Simulation summary

SiGe (F-43m) with a substitutional magnesium concentration of 1.5×10²¹ cm⁻³ (6.25% of the germanium sublattice) (chemically ordered alloy, ordered neutral dopants, lattice constants fixed at pristine r2SCAN values, dopant site symmetry -43m) was studied in r2SCAN (remark: not checked against measurements), where its avg. NN bond length at the Mg atom equals 2.542 Å, its Mg off-center displacement equals 0.00 Å and its mean NN distance dNN of the replaced atom (undoped host) equals 2.402 Å.